Calculated properties

| Crystal | Symmetry | Case | Method | E_f [eV] |
|---|---|---|---|---|
| B4P2AsSb | R3m | neutral As vacancy, 72-atom cell, from the pure elements | MACE-MPA-0 (machine-learned potential) | 3.47 |